DFT results

formula  space group  case  theory  softest optical mode frequency at q = 0 (negative if unstable) [cm-1]
W2Cu  P-3m1  -  DFT-PBEsol  67.90
Sr3Bi2Se6  R-3m  -1.5% strain along [1-100], no Poisson relaxation  r²SCAN+D3(BJ)  23.19
Zr4V4SiGe3  I4mm  -  DFT-PBEsol  125.3
BaMn2Bi2  I4/mmm  under 0.5 GPa pressure  DFT-r2SCAN  57.94